Computed values

We ran r2SCAN+rVV10 on a coherent epitaxial Os film on W(100) (2 monolayers) (remark: the slab's magnetism may be an artefact) and found that its electronic work function (EWF) is 4.64 eV, its shortest distance between the first layer and substrate W atoms is 2.73 Å, its Bader charge per atom in the first layer is -0.31 e, its size of the outermost atomic layer's Hirshfeld spin moment, per atom is 0.01 μ_B and its top-layer ε$_{d}$ relative to E$_{F}$ is -1.95 eV.
We ran PBE0-D3(BJ) on the gas-phase reaction Mo(NtBu)2(OiPr)2 → Mo(NtBu)2H(OiPr) + Me2CO (remark: not checked against measurements) and found that its Δ‡H at 298 K (one step) is 149.0 kJ mol⁻¹ and its one-step entropy change on activation at 298 K and 1 bar is 2 J/(mol K).
We ran r2SCAN+rVV10//rev-vdW-DF2 on the elementary step Ir(PF$_{3}$)* → Ir* + PF$_{3}$* on the Si termination of IrSi(011) (cell with b < a < c) (remark: this method puts whole depositions too far uphill) and found that its surface reaction energy ΔE, each adsorbate in its own cell is 1.00 eV.
When a rearranged form of α-cristobalite SiO2(101) with NH2, after replacing 4.9 NH2 per nm² by Cl (1.63 nm² cell) is calculated with r2SCAN+rVV10 (remark: from a provisional projection; the surface is metastable, as it has a lower form), the initial mean ICOHP of intact Si–O backbonds, surface Si later bonded to 1 added Cl is -8.89 eV and the mean ICOHP of the intact Si–O back bonds after modification, for surface Si bonded to 1 added Cl is -8.83 eV.
We ran HSE06-D3(BJ)//r2SCAN+rVV10 on the ligand transfer F* + Sn(acac)2 → acac* + SnF(acac), which hands acac to a top Zr atom (originally bonded to 6 F) on β-ZrF$_{4}$ (-111) surface (1.80 nm² cell) (remark: not checked against measurements) and found that its ΔE (separated reactants → separated products) is -0.66 eV, its reaction energy from the separated reactants to the adsorbed products, before desorption is -1.92 eV and its product desorption energy is 1.27 eV.
We ran rev-vdW-DF2 on the reaction RhCl(CO)* → RhCl* + CO* on Al/Rh-terminated RhAl(110) (remark: this method puts whole depositions too far uphill) and found that its surface reaction energy ΔE, each adsorbate in its own cell is 0.57 eV.
We ran ωB97M-V/SMD//B3LYP-D4 with no outer waters on aqueous [TiO(H2O)5]²⁺ (octahedral, singlet) and found that its E$_{HOMO}$ is -12.238 eV, its LUMO energy (may be a diffuse state) is -0.121 eV, its solvation free energy (continuum model) is -983.9 kJ mol⁻¹ and its μ about the COM is 10.23 D.
When the Os$_{Zr}$ defect in monoclinic zirconium dioxide (net spin 1 μB at charge +3 and 2 μB at charge +2) is calculated with hybrid DFT (HSE06) (remark: such values missed their lab check), the energy released on relaxing charge state +3 from the equilibrium geometry of charge state +2 to its own is 0.83 eV, the S$_{HR}$ in charge state +3, from the geometry of charge state +2 is 18, the ħω_eff, charge state q = +3, along the +3/+2 configuration coordinate is 37 meV, the energy released on relaxing charge state +2 from the equilibrium geometry of charge state +3 to its own is 0.91 eV, the S$_{HR}$ in charge state +2, from the geometry of charge state +3 is 21 and the ħω_eff, charge state q = +2, along the +3/+2 configuration coordinate is 37 meV.
We ran ωB97M-V//r2SCAN+rVV10 on the reaction La* + 3 Cl* + 3 CH4(g) → La vacancy + La(CH3)3(g) + 3 HCl(g) at a top La atom (originally bonded to 8 Cl) on LaCl3(10-10) (1.96 nm² cell) (remark: r2SCAN+rVV10 missed its lab check on which materials etch) and found that its ΔE$_{overall}$ per atom removed is 13.80 eV.
When H$_{2}$ on H-precovered Rh(111) (13.9 H/nm²) (1.01 nm² cell) is calculated with RPBE//rev-vdW-DF2 (remark: the same calculation in rev-vdW-DF2 missed its lab check on clean surfaces), the E$_{ads}$ (negative if bound) is 0.08 eV.
We ran harmonic transition-state theory on RPBE//rev-vdW-DF2 on the reaction RuCl* → Ru* + Cl* on Al-terminated RuAl(100) precovered with 5.6 CH3 per nm² (1.07 nm² cell) and found that its log10 of the rate constant of the forward reaction in s⁻¹ at 200 °C is 12.1, its log10 of the rate constant of the forward reaction in s⁻¹ at 300 °C is 12.2, its log10 of the rate constant of the forward reaction in s⁻¹ at 400 °C is 12.3 and its log10 k$_{b}$ (s⁻¹ per site, unit coverages) at 300 °C is 9.7.
When a freestanding 0.48 nm (111) film of tantalum metal [Im-3m, no. 229] (5 atomic layers, 300 K, current along [10-1]) is calculated with PBEsol + non-self-consistent spin-orbit coupling on rescaled r2SCAN geometries (remark: not checked against measurements; functionals differ widely on its moments), the Sharvin conductance per unit width is 4.09 G₀/nm, the conductance per unit cross-section in the ballistic limit is 0.668 ×10¹⁵ S/m², the per-area ballistic conductance ratio (G/A)/(G/A)_bulk is 0.370 and the ratio of electrical conductivity to that of the bulk for a common constant relaxation time is 0.210.
When the reaction HfCl4 → HfCl3* + Cl* at a full inhibitor layer of tris(dimethylamino)(methyl)silane (bound by SiMe(NMe2)3 → SiC5H15N2* + C2H6N*; 1.3 per nm²) on bare W(110) (1.48 nm² cell) is calculated with rev-vdW-DF2//r2SCAN+rVV10 (remark: not checked against measurements; a higher saddle may lie on the way; from a constrained structure, not a true saddle; the inhibitors move aside, over an unknown barrier; the top may be a constrained point on the way into the layer), the ΔE$_{TS}$ (vs. separated reactants) is 0.34 eV, the reaction barrier from the adsorbed state is 0.74 eV and the transition-state destabilization by the inhibitor (positive if raised), inhibited minus uninhibited surface at their respective best sites is 2.96 eV.
When antipolar orthorhombic Hf$_{0.5}$Zr$_{0.5}$O$_{2}$ (space group Pbca) in which aluminum and cerium substitute for 12.5% and 6.25% of the cations, respectively, and 3.12% of the oxygen sites are left empty to compensate (stress-free, one quasi-random Hf13Zr13Al4Ce2O62 cell) is calculated with DFT (PBEsol) (remark: not checked against measurements), the calculated band gap E$_{g}$ (counting any defect levels) is 1.76 eV.
We ran r2SCAN+rVV10 on a regular Si-Si bond near the interface of SiO2 on Si0.5Ge0.5(001) strained to Si (1.6 Å into the Si0.5Ge0.5 from interface 1, total charge 0, reaction: Si-Si + H2 → Si-H + H-Si) (remark: one path at one site in one model; not checked against measurements) and found that its ΔE$_{TS}$ vs. neutral site + H$_{2}$(g) is 2.24 eV and its relative energy of the final state (zero: separated neutral site and H$_{2}$ gas molecule) is 0.70 eV.
We ran HSE06 ΔSCF on a Si atom (bonded to 4 O at 1.59 to 1.62 Å; 6.0 Å into the amorphous SiO2 from the interface) in a stack of non-crystalline Y$_{2}$O$_{3}$ layer over a non-crystalline SiO$_{2}$ underlayer (remark: atoms' shifts narrowly missed their lab check; one small model of the interface; the frozen core made Si's shifts 12% too large in test molecules) and found that its core-level shift (CLS) of Si 2p from its mean binding energy at interior sites of the amorphous SiO$_{2}$ is 0.14 eV.